Task: estimate the WC result for Ga2AlAs2Bi (P3m1, No. 156).
Answer: volume 26 Å³ per atom